Calculations on the reaction N-SiH2(NHtBu)* + NH3 → N-SiH2(NH2)* + tBuNH2 (co-reactant's ligand exchange; following N-H* + SiH2(NHtBu)2 → N-SiH2(NHtBu)* + tBuNH2; the grafted Si is bonded to one NH of the surface) on β-Si3N4(0001) with 6.0 NH2 and 6.0 NH per nm² (1.50 nm² cell) with r²SCAN+rVV10 (remark: this method missed its lab check on barriers) yield an activation barrier (from the adsorbed state) of 1.40 eV, a transition-state energy (relative to the separated reactants) of 1.02 eV, a reverse barrier (from the adsorbed products) of 1.49 eV and an overall barrier (largest rise from any state to a later one, desorption included) of 1.40 eV.

With r²SCAN+rVV10, we obtain for Cu_2 on TiN(111) with the next N plane completely substituted by O (adsorption only, no surface reaction) (remark: this method missed its lab check; an idealized termination) an energy of the heaped or upright form less the flat-lying form of 0.38 eV.

Calculations on the reaction MoO2Cl2 → MoO2Cl* + Cl* at a full inhibitor layer of aniline (bound by aniline → aniline*; 0.9 per nm²) on amorphous Al2O3 with a surface F density of 7.2 nm⁻² (10 Pa gas pressure, 1.11 nm² cell) with transition-state theory on r²SCAN+rVV10 (remark: not checked against measurements; from a constrained structure, not a true saddle; in the adsorbed product the ligand only bridges to the surface; one patch of a glass that a learned potential made; the constraint may raise the top; the slab has a lower form; with estimated vibrations) yield a log10 of the reverse rate constant in s⁻¹ (400 °C) of 10.9.

Calculations on a single Mo adatom on Nb(100) with transition-state theory on PBEsol with r²SCAN+rVV10's prefactor (remark: the same calculation in r2SCAN+rVV10 missed its lab check on barriers) yield a rate per path of hopping in the easiest direction (25 °C) of 6.2e-09 s⁻¹, a rate per path of hopping in the easiest direction (100 °C) of 9.8e-05 s⁻¹, a rate per path of hopping in the easiest direction (250 °C) of 6.0 s⁻¹ and a rate per path of hopping in the easiest direction (400 °C) of 2700 s⁻¹.

Calculations on an unsupported 4-cation-layer (010) slab cleaved from ferroelectric o-HfO2 (Pca21) (polar axis along c, 2 H2O adsorbed on each surface per 26 Å² cell) with HSE06 on r²SCAN+rVV10 geometries (remark: the same calculation in r2SCAN+rVV10 missed its lab check) yield a surface energy (mean of both faces, relative to the crystal and free H2O at 0 K) of -0.07 J/m² and an energy change from the bare film (per H2O taken up, negative if favorable) of -1.632 eV.

With optB88-vdW//r²SCAN+rVV10, we obtain for the reaction SiH3(NSi2H6) → SiH3* + NSi2H6* on clean (110) facet of W (simulation cell cross-section 1.13 nm²) (remark: r2SCAN+rVV10 missed its lab check on barriers) an activation barrier (from the adsorbed state) of 0.52 eV and a transition-state energy (relative to the separated reactants) of -4.84 eV.

With r2SCAN meta-GGA, we obtain for an isolated 1.05 nm thick (110) slab of rhodium aluminide (Pm-3m, #221) (5-layer slab) a density of states at the Fermi level of 0.324 states/(eV atom).

Calculations on the gas-phase reaction InH2(nPr) → InH + C3H8 with r²SCAN-D4//PBE0-D3(BJ) (remark: not checked against measurements) yield an activation enthalpy at 298 K (one step) of 184.1 kJ/mol.

With DD-PBE0 on HSE06 geometries, we obtain for C replacing O in wurtzite zinc(II) oxide (P63mc, #186) (charge +1, spin 3/2, about C3v symmetry, nucleus: Zn with 4 O at 1.96 to 1.99 Å, 3.81 Å from the atom with the most spin, mean of 6 alike) (remark: this charge is never the stable one; the isotropic part lacks core polarization) an isotropic ⁶⁷Zn hyperfine coupling a of -0.78 MHz and an axial ⁶⁷Zn hyperfine coupling b (A∥ = a + 2b) of 0.06 MHz.

With ωB97M-V/SMD//B3LYP-D4, we obtain for the third transition state in the aqueous cleavage of the Si-H bond of SiH(SiH3)2-H (a cluster model of silicon) by OH⁻ (2 further explicit waters, etchant at 1 mol/L, associative path; at this point: H transfer) an intrinsic atomic orbital charge on the central Si of 0.72 e and an intrinsic atomic orbital charge on the leaving H of -0.42 e.

With DFT (PBEsol), we obtain for anatase TiO2 with 2 Gd for Ti and 1 O vacancy in 8 formula units (lowest arrangement found, stress-free, space group P1, the ideal anatase cell's axes a ≤ b) (remark: not checked against measurements; the anatase cell is probably only metastable; the anatase cell is partly reconstructed; an anion lies between two sites, so this means little; includes local shifts around the defects) a mean polar displacement of Ti along a of 0.080 Å, a mean polar displacement of Ti along b of 0.023 Å, a mean polar displacement of Ti along c of 0.003 Å and an ionic polarization from formal charges of 6.6 μC/cm².

With CCSD(T)//ωB97X-D3(BJ), we obtain for the gas-phase dissociative ionization e⁻ + SiCpH3 → SiCpH2 + H⁺ + 2 e⁻ (remark: not checked against measurements) a thermochemical threshold energy at 0 K of 17.50 eV.

Calculations on gaseous InBr3(thf) (name: tribromo(tetrahydrofuran)indium) with ωB97M-V//ωB97X-D3(BJ) yield a In 5s share of the extra electron's orbital in the relaxed anion of 41 %, a Br 4p share of the extra electron's orbital in the relaxed anion of 40 %, a In 5p share of the extra electron's orbital in the relaxed anion of 12 %, a share of the extra electron's orbital in the relaxed anion that lies outside the free atoms' occupied shells of 4 % and a root-mean-square radius of the extra electron's orbital in the relaxed anion of 2.5 Å.

Calculations on cleavage of SiI2CH3* into CH3* and SiI2* on PtSi(011) terminated by Si (axis convention b < a < c) with RPBE//rev-vdW-DF2 yield an activation barrier from the adsorbed reactant of 1.52 eV.

Calculations on the gas-phase reaction HfCp2Cl2 + C6H5OH → Hf(OC6H5)Cp2Cl + HCl (second reactant: a molecular model of a phenolic hydroxyl; surface modeled: an oxidised carbon mask, or a resist) with ωB97X-D3(BJ) yield a reaction entropy at 298 K and 1 bar of -35.0 J/(mol K) and a zero-point contribution to the reaction enthalpy of -12.8 kJ/mol.

With rev-vdW-DF2//r²SCAN+rVV10, we obtain for the reaction PH3(g) → PH2* + H* (dissociative adsorption) at the two atoms of one dimer (bare Si and bare Si) on clean Si(001)-(2×1) with one Sn substituted at the closest like top-layer site that is not bonded to the reaction site (periodic surface cell, 2.36 nm²) (remark: not checked against measurements) a reaction energy (from the separated reactants to the product) of -2.09 eV.

Calculations on gaseous AsF⁺ (doublet, cation of: arsenic monofluoride) with ωB97X-D3(BJ) yield a Hirshfeld charge on the As atom of 1.03 e, a Hirshfeld charge on the F atom of -0.03 e, a Hirshfeld spin population on the As atom of 0.91 and a Hirshfeld spin population on the F atom of 0.09.

Calculations on dissociative electron ionisation of an isolated PdOBr molecule giving neutral PdO, Br⁺ and 2 outgoing electrons with ωB97M-V//ωB97X-D3(BJ) (remark: not checked against measurements) yield a thermochemical threshold energy at 0 K of 13.97 eV.

Calculations on the second intermediate in the aqueous cleavage of the Ge-O bond of Ge(OH)2F-OGe(OH)3 (a cluster model of GeO2) by F⁻ (3 further explicit waters, etchant at 1 mol/L, associative path; at this point: adduct) with ωB97M-V/SMD//B3LYP-D4 yield a Ge-O Wiberg bond order (bond to the leaving group) of 0.60, an intrinsic atomic orbital charge on the central Ge of 1.75 e and an intrinsic atomic orbital charge on the leaving O of -0.97 e.

With RPBE ΔSCF on r²SCAN+rVV10 geometries, we obtain for a C atom (bonded to H, 2 C and Hf; one of 10 alike) of intact adsorbed HfCp2Me2 on Ru(0001) surface with a 1/4 ML p(2×2) oxygen adlayer in hcp hollow sites (at a coverage of 0.99/nm²) (remark: not checked against measurements; at best metastable, as a reacted form is lower; the hole is probably overscreened in this small cell) a core-level C 1s binding-energy shift (relative to C bonded to H, 2 C and Hf in gaseous HfCp2Me2, after adding the adsorbate-free surface's work function) of 0.22 eV.

Calculations on cation-codoped polar orthorhombic ZrO2 containing Zn (3.12% of cation sites) and Mo (3.12% of cation sites) (fully relaxed (zero stress), one Zr30ZnMoO64 SQS realization, single ferroelectric domain, Voigt axes 1 ∥ long lattice vector and 3 ∥ P counted from fluorite) with HSE06 hybrid DFT (remark: not checked against measurements) yield a piezoelectric constant d33 of -2.1 pm/V, a piezoelectric constant d31 of -10.1 pm/V, a piezoelectric constant d32 of -2.5 pm/V, a piezoelectric constant d15 of -7.9 pm/V, a piezoelectric constant d24 of 6.6 pm/V and a piezoelectric constant d33,f of a clamped film (along c) of -4.77 pm/V.

Calculations on a short-circuited capacitor of tetragonal P4mm PbTiO3(001) with Rh-terminated RhAl(001) electrodes (16 cation planes thick, ending in TiO2 below and PbO above, CsCl-type RhAl strained to fit the film, abrupt single-domain model, polarized away from the top interface) with r²SCAN+rVV10 (remark: not checked against measurements; the electrode is strained by up to 7.8%; carriers spilled into the film in r2SCAN+rVV10, so barriers and fields reflect a pinned band edge, not the interface) yield an out-of-plane polarization in the film's middle as a share of the bulk's of 79 %.

Calculations on the second intermediate in the aqueous cleavage of the Si-Si bond of SiHF2-SiH3 (a cluster model of silicon) by F⁻ (3 further explicit waters, etchant at 1 mol/L, associative path; at this point: adduct) with ωB97M-V/SMD//B3LYP-D4 yield a Si-Si Wiberg bond order (bond to the leaving group) of 0.84, an intrinsic atomic orbital charge on the central Si of 1.38 e, an intrinsic atomic orbital charge on the leaving Si of 0.22 e and a Si-O Wiberg bond order (new bond) of 0.28.

With HSE06 on r²SCAN+rVV10 geometries, we obtain for tetragonal (P42/nmc) ZrO2 doped with 6.25 at.% Si (cation basis) (polar-phase (111) in-plane lattice, ε_∥ = +2%, this phase in its lowest-energy epitaxial orientation, single quasirandom Zr30Si2O64 supercell) (remark: not checked against measurements; the tetragonal cell is distorted, and is tetragonal only on average) a computed band gap (counting any defect levels) of 5.64 eV.

Calculations on an O atom (bonded to 1 In, 1 Ga and 1 Zn; 3.86 Å from the defect) at interstitial H (charge -1; as a hydroxyl; nearest metals In at 2.3 Å, Ga at 2.5 Å, In at 2.5 Å, Ga at 2.8 Å and Zn at 3.0 Å) in amorphous InGaZnO4 (cooled at 3 K/ps) with r2SCAN meta-GGA (remark: not checked against measurements; a learned potential made the glass; metals trap two of the electrons, and in HSE06 such forms are almost never as stable as charge +1; without the cell's charged background, about 0.2 eV higher per unit of positive charge; with the core hole its sign may differ) yield an initial-state O 1s binding-energy shift (relative to its element's mean in the defect-free film) of 0.09 eV and an initial-state O 1s binding-energy shift (relative to the same atom without the defect) of -0.01 eV.

Calculations on the gas-phase abstraction Ru(dmbd)(CO)3 + CH3 → Ru(CH3C(CH2)C(CH2)CH2)(CO)3 + CH4 (dmbd: 2,3-dimethylbutadiene) with ωB97M-V//ωB97X-D3(BJ) yield a Eckart tunneling factor at the highest transition state (100 °C) of 12, a Eckart tunneling factor at the highest transition state (200 °C) of 4.2, a Eckart tunneling factor at the highest transition state (300 °C) of 2.6 and a Eckart tunneling factor at the highest transition state (400 °C) of 2.

With optB88-vdW//rev-vdW-DF2, we obtain for conversion of the ring species cyclo[C(CH3)CH2CH2CH2CH]* to cyclo[C(CH3)CH2CH2CHCH]* with release of H* onto Ir(111) (remark: the same calculation in rev-vdW-DF2 missed its lab check) an activation barrier from the adsorbed reactant of 0.55 eV and an energy of the transition state relative to the gas-phase reactant of -0.86 eV.

Calculations on the reaction (Cp)* → CHCHCHCHCH* on Si-terminated CoSi2(111) with rev-vdW-DF2 yield a C-C distance in the transition state (breaking bond) of 2.15 Å, a magnitude of the transition state's imaginary frequency (rigid slab) of 266 cm-1, a net Bader charge on the adsorbate in the transition state of -1.46 e and a zero-point correction to the forward barrier of -0.09 eV.

With ωB97M-V//ωB97X-D3(BJ), we obtain for the gas-phase dissociative ionization e⁻ + Al(NCO)3 → Al(NCO)2 + NCO⁺ + 2 e⁻ (remark: not checked against measurements) a thermochemical threshold energy at 0 K of 17.06 eV.

Calculations on the reaction O-H* + HfCl4 → O-HfCl3* + HCl at a full inhibitor layer of trimethoxy(propyl)silane (bound by Si(nPr)(OMe)3 + H* → SiC5H13O2* + CH4O; 2.3 per nm²), less one molecule per cell, on hydroxylated monoclinic ZrO2 (-111) surface with a bridging OH density of 4.5 nm⁻² (10 Pa gas pressure, 1.33 nm² cell) with transition-state theory on rev-vdW-DF2//r²SCAN+rVV10 (remark: not checked against measurements; with estimated vibrations) yield a Arrhenius activation energy of desorption of the gaseous product (250 °C) of 0.35 eV and a log10 of the rate constant of desorption of the gaseous product in s⁻¹ (250 °C) of 11.8.

Calculations on glide on (111) with slip vector 1/6[11-2] in aluminum arsenide (F-43m, #216) (glide set, p = 2×10²⁰ cm⁻³) with r2SCAN meta-GGA (remark: not checked against measurements) yield a unstable stacking fault energy (relaxed only along the normal) of 1241 mJ/m², a fraction of the slip at the energy's maximum (relaxed only along the normal) of 0.5, a greatest restoring stress (relaxed only along the normal) of 17.04 GPa and a fault energy after the whole slip (relaxed only along the normal) of 25.3 mJ/m².

With r²SCAN+rVV10, we obtain for manganese-doped tetragonal Hf0.5Zr0.5O2 (space group P42/nmc) with Mn on 3.12% of its cation sites and compensating vacancies on 1.56% of its O sites (cell and ions relaxed to zero stress, single Zr16Hf15MnO63 SQS cell) a mean Born effective charge of Mn of 2.53 e, a mean Born effective charge of Hf of 5.28 e, a mean Born effective charge of Zr of 5.39 e and a mean Born effective charge of O of -2.67 e.